| compound | space group | functional | remark | ω_max(Γ) [1/cm] |
|---|---|---|---|---|
| Pb3Sn2Se4Te | R3m | PET-MAD-S 1.6 (machine-learned potential) | without LO-TO splitting | 163 |
| PtAuAg2 | C2/m | DFT-PBEsol | without LO-TO splitting | 186 |
| La4YSe5 | I4/mmm | DFT-PBEsol | without LO-TO splitting | 196 |
| TiRh5Zn2 | I4/mmm | DFT-PBEsol | without LO-TO splitting | 255 |
| Pd2NiAu | P4/mmm | MACE-MPA-0 (machine-learned potential) | without LO-TO splitting | 214 |
| MnCo3B2 | Fmm2 | DFT-PBEsol | without LO-TO splitting | 584 |
| LaCr2P2 | I4/mmm | PET-OMat-S (machine-learned potential) | without LO-TO splitting | 375 |
| RaSr2S3 | P-3m1 | DFT-PBEsol | without LO-TO splitting | 253 |
| LaPtAuSi2 | P4/nmm | PET-OMat-S (machine-learned potential) | without LO-TO splitting | 344 |
| Pd2AuCuSn4 | P-3m1 | PET-MAD-S 1.6 (machine-learned potential) | without LO-TO splitting | 217 |
| Sc6Ir5Pt | Cmmm | DFT-PBEsol | without LO-TO splitting | 337 |
| Pd4Au4Ag | I4/mmm | DFT-PBEsol | without LO-TO splitting | 182 |
| Ni2AuCu8 | C2/m | EAM (force field) | without LO-TO splitting | 261 |
| InAl4N5 | I-4 | PET-OMat-S (machine-learned potential) | without LO-TO splitting | 694 |
| Pd5Se | C2/m | SevenNet-0 (machine-learned potential) | without LO-TO splitting | 208 |
| Ta2WMo2 | Fmm2 | DFT-PBEsol | without LO-TO splitting | 235 |
| Au3GaSn | P21/m | DFT-PBEsol | without LO-TO splitting | 181 |
| Sc7Co2S2 | Imm2 | PET-OMat-S (machine-learned potential) | without LO-TO splitting | 284 |
| MgLaCu2Al | I-4m2 | PET-OMat-S (machine-learned potential) | without LO-TO splitting | 286 |
| MoZnInF6 | P312 | DFT-PBEsol | without LO-TO splitting | 484 |
| HgZn4SeTe4 | Cm | Stillinger-Weber (force field) | without LO-TO splitting | 304 |
| Ti4N3 | R-3m | DFT-PBEsol | without LO-TO splitting | 615 |
| Cs2SrSn2Se4 | C2/m | DFT-PBEsol | without LO-TO splitting | 200 |
| Mg2HgZn2Te5 | Imm2 | DFT-PBEsol | without LO-TO splitting | 269 |